Simulation summary

Task: estimate the MS-B86bl result for CaPt4Ag [F-43m].
Answer: calculated band gap 0.00 eV